Computed values

Task: estimate the r2SCAN meta-GGA result for NaLa3CdO6 (R-3c).
Answer: calculated band-gap energy 3.96 eV